DFT results

## Sr2Rh3Ge [R-3m]
r2SCAN meta-GGA results
absorption of a small sphere in water (400 to 700 nm): 21 μm²/μm³
absorption of a small sphere in water (700 to 1350 nm): 5.1 μm²/μm³

## CaAuBi [R3m]
r²SCAN+rVV10 results
permittivity at 633 nm (ε1): 6.9
permittivity at 633 nm (ε2): 17

## orthorhombic PdGe2 [Cmce]
r2SCAN meta-GGA results
electrons per atom (filled shells, Pd 4d): 9.2
band centre from the Fermi level (filled shells, Pd 4d): -4.15 eV
electrons per atom (filled shells, Ge 4s): 1.5
band centre from the Fermi level (filled shells, Ge 4s): -8.39 eV
electrons per atom (filled shells, Ge 4p): 2.5
band centre from the Fermi level (filled shells, Ge 4p): -3.93 eV

## monoclinic Rb2Ba3Cu2Sb2S10 [C2/m]
r²SCAN+rVV10 results
formation energy: -1.25 eV per atom

## Mg2Pd3In2 [R-3m]
r2SCAN meta-GGA results
plasma frequency: 5.63 eV
rms Fermi velocity: 8.42 ×10⁵ m/s
resistivity times mean free path: 13.9 ×10⁻¹⁶ Ω m²
lowest plasma frequency: 3.61 eV
highest plasma frequency: 6.41 eV
resistivity times mean free path along best axis: 11.2 ×10⁻¹⁶ Ω m²

## monoclinic Ba6La2Ga4O15 [Cc]
r²SCAN with spin–orbit coupling results
r2SCAN gap with the coupling: 4.26 eV

## rhombohedral lanthanum sulphate (La2(SO4)3) [R-3c]
r2SCAN meta-GGA results
mean Bader charge (La): 2.38 e
mean Bader charge (S): 4.14 e
mean Bader charge (O): -1.43 e

## monoclinic Ti2Pt4Zn3 [C2/m]
r2SCAN meta-GGA results
resistivity times mean free path along worst axis: 33.2 ×10⁻¹⁶ Ω m²

## hexagonal Y3Pt2AuIn3 [P-62m]
r2SCAN meta-GGA results
remark: metallic, and in good metals electrons carry most of the heat
bulk over shear modulus: 2.32
longitudinal sound speed: 4.04 km/s
transverse sound speed: 2.11 km/s
mean sound speed: 2.36 km/s
Debye temperature: 251 K
minimum lattice thermal conductivity: 0.59 W/(m K)

## rhombohedral Tl2SrMgCl6 [R-3]
r²SCAN with spin–orbit coupling results
valence spin splitting: 0.00 meV
valence spin splitting coefficient α: 0.00 eV Å
conduction spin splitting: 0.00 meV
conduction spin splitting coefficient α: 0.00 eV Å

## monoclinic Ba2Pt3SnO12 [Cm]
r2SCAN meta-GGA results
sizes of spin moments (with spin-orbit coupling, Pt): 0.33 μB
net spin moment (with spin-orbit coupling): 3.42 μB per formula unit

## hexagonal Sc3Zr3MnTe2 [P-62m]
r2SCAN meta-GGA results
colour CIELAB (L*): 74
colour CIELAB (a*): 2
colour CIELAB (b*): 3
colour CIELAB (C*): 4